Within r2SCAN meta-GGA, Sr2PdPt4As3 (P-4m2) is found to have an absorption of a small sphere in water (400 to 700 nm) of 20 μm²/μm³ and an absorption of a small sphere in water (700 to 1350 nm) of 8.7 μm²/μm³.
Zr3Fe20B6 (Fm-3m, No. 225) was studied in r2SCAN meta-GGA, where its states at the Fermi level equals 0.56 per eV per atom.
Within r2SCAN meta-GGA, LiSr2TcN4 (P21/m, No. 11) is found to have an electron density of states mass of 0.93 m_e, an effective density of conduction states at 300 K of 2.3e+19 per cm³, a distance to the next conduction band of 0.93 eV, a hole mass of 2.0 m_e, a hole density of states mass of 4.4 m_e and an effective density of valence states at 300 K of 2.3e+20 per cm³.
LiMnF4 (P21/c, No. 14) was studied in r²SCAN+U, where its site moments (Mn) equals 3.28 μB.